Simulation summary

crystal  symmetry  functional  remark  result  experiment
FeAl8Mo7O24  Cm  r2SCAN+U  the magnetic order is undecided  largest atomic moment 3.94 μB; magnetisation 0.20 T; lead of parallel spins over the best other order -61 meV per magnetic atom  -
Co4Ge  P213  r2SCAN  -  largest atomic moment 1.93 μB; magnetisation 1.38 T; size of the spin polarisation at Fermi level 63 %; lead of parallel spins over the best other order 111 meV per magnetic atom  -
Sc2Mn3Al9  Cmcm  r2SCAN  -  largest atomic moment 2.90 μB; magnetisation 0.40 T; size of the spin polarisation at Fermi level 77 %; lead of parallel spins over the best other order 41 meV per magnetic atom  -
Th2PO2  P-3m1  r2SCAN  -  largest atomic moment 0.08 μB; magnetisation 0.09 T; size of the spin polarisation at Fermi level 12 %  -
LiCa7Te8F48  I4mm  r2SCAN0  the magnetic order is undecided  largest atomic moment 0.19 μB; magnetisation 0.01 T  -
ZrTaCo4  F-43m  r2SCAN  -  largest atomic moment 1.44 μB; magnetisation 0.72 T; size of the spin polarisation at Fermi level 45 %; lead of parallel spins over the best other order 28 meV per magnetic atom  -
FePt4Ga2  Ibam  r2SCAN  -  largest atomic moment 3.27 μB; magnetisation 0.00 T; size of the spin polarisation at Fermi level 0.00 %; lead of parallel spins over the best other order -28.9 meV per magnetic atom  -
FeCO3  C2/c  r2SCAN+U  -  largest atomic moment 3.50 μB; magnetisation 0.00 T; lead of parallel spins over the best other order -6 meV per magnetic atom  FeCO3 (calcite type, R-3c): ordered moment = 5 μB (for Fe, neutron diffraction)
V3Au  P4/nmm  r2SCAN  -  largest atomic moment 1.50 μB; magnetisation 0.00 T; size of the spin polarisation at Fermi level 0.00 %; lead of parallel spins over the best other order -32.5 meV per magnetic atom  -
CaCu5V2O12  C2  r2SCAN  the magnetic order is undecided  largest atomic moment 0.74 μB; magnetisation 0.03 T; size of the spin polarisation at Fermi level 13 %; lead of parallel spins over the best other order -31 meV per magnetic atom  -
PbHg30Be8TcSe40  P1  r2SCAN+rVV10  the magnetic order is undecided  largest atomic moment 3.26 μB; magnetisation 0.03 T; lead of parallel spins over the best other order -1 meV per magnetic atom  -
CaCu4Au3O12  Im-3  r2SCAN  -  largest atomic moment 0.76 μB; magnetisation 0.04 T; size of the spin polarisation at Fermi level 42 %; lead of parallel spins over the best other order -66 meV per magnetic atom  -
Mg6FeRh3B20  Pm  r2SCAN  -  largest atomic moment 2.64 μB; magnetisation 0.14 T; size of the spin polarisation at Fermi level 32 %; lead of parallel spins over the best other order 14 meV per magnetic atom  -
Ba3Cu2O5  Immm  r2SCAN  -  largest atomic moment 0.44 μB; magnetisation 0.00 T; lead of parallel spins over the best other order -70 meV per magnetic atom  -
Ru2NbO6  C2/m  r2SCAN  the magnetic order is undecided  largest atomic moment 0.70 μB; magnetisation 0.00 T; size of the spin polarisation at Fermi level 0.00 %  -
Nb7V8AsO32  P1  r2SCAN+U  the magnetic order is undecided  largest atomic moment 1.48 μB; magnetisation 0.18 T; lead of parallel spins over the best other order -13 meV per magnetic atom  -
SrCu3O4  Cmmm  r2SCAN+U  -  largest atomic moment 0.63 μB; magnetisation 0.00 T  -
ScHf2Ge4VSe12  C2  r2SCAN+rVV10  -  largest atomic moment 1.84 μB; magnetisation 0.00 T; size of the spin polarisation at Fermi level 0.00 %; lead of parallel spins over the best other order -44.4 meV per magnetic atom  -
LuCo4B4  P42/n  r2SCAN  the magnetic order is undecided  largest atomic moment 0.28 μB; magnetisation 0.00 T; size of the spin polarisation at Fermi level 0.00 %; lead of parallel spins over the best other order -1 meV per magnetic atom  -
Mn2FeCr5N8  P4/mmm  r2SCAN  -  largest atomic moment 3.37 μB; magnetisation 0.00 T; size of the spin polarisation at Fermi level 0.00 %; lead of parallel spins over the best other order -147 meV per magnetic atom  -
GaTi15O32  Cm  r2SCAN+U  the magnetic order is undecided  largest atomic moment 0.62 μB; magnetisation 0.02 T; lead of parallel spins over the best other order 0.0 meV per magnetic atom  -
Mn6Ge  P21/m  r2SCAN  -  largest atomic moment 3.76 μB; magnetisation 0.00 T; size of the spin polarisation at Fermi level 0.00 %; lead of parallel spins over the best other order -123 meV per magnetic atom  -
Pr7O8Te2  I4mm  r2SCAN+D4  4f moments left out; the magnetic order is undecided  largest atomic moment 0.05 μB; magnetisation 0.02 T; size of the spin polarisation at Fermi level 26 %  -
Nb6AsSeS6  Pm  r2SCAN  -  largest atomic moment 0.95 μB; magnetisation 0.01 T; size of the spin polarisation at Fermi level 12 %  -
Fe9Ni16Ag2Hg  P4/mmm  r2SCAN  the magnetic order is undecided  largest atomic moment 3.16 μB; magnetisation 1.21 T; size of the spin polarisation at Fermi level 62 %; lead of parallel spins over the best other order 0.0 meV per magnetic atom  -
CoIn2Sn  P42/mnm  r2SCAN  -  largest atomic moment 1.01 μB; magnetisation 0.13 T; size of the spin polarisation at Fermi level 13 %; lead of parallel spins over the best other order 6 meV per magnetic atom  -
Mg6NiFeO8  I4/mmm  r2SCAN+U  -  largest atomic moment 3.37 μB; magnetisation 0.16 T; lead of parallel spins over the best other order -113 meV per magnetic atom  -
InTa3Si6N12  P-62m  r2SCAN+rVV10  the magnetic order is undecided  largest atomic moment 0.06 μB; magnetisation 0.02 T; size of the spin polarisation at Fermi level 19 %; lead of parallel spins over the best other order 1 meV per magnetic atom  -
Ba4Mn4MoO3(PO4)(P2O7)3  P1  r2SCAN+U  -  largest atomic moment 4.21 μB; magnetisation 0.00 T; lead of parallel spins over the best other order -15.1 meV per magnetic atom  -
MnCo  Cmmm  r2SCAN  -  largest atomic moment 3.49 μB; magnetisation 0.00 T; size of the spin polarisation at Fermi level 0.00 %; lead of parallel spins over the best other order -110 meV per magnetic atom  -
MnFe6Co4Al  Pmm2  r2SCAN  -  largest atomic moment 3.37 μB; magnetisation 0.00 T; size of the spin polarisation at Fermi level 0.00 %; lead of parallel spins over the best other order -11 meV per magnetic atom  -
NaGdAg8Cd2Sn4Se8S8  C2  r2SCAN+rVV10  the magnetic order is undecided  largest atomic moment 6.96 μB; magnetisation 0.10 T; lead of parallel spins over the best other order -1 meV per magnetic atom  -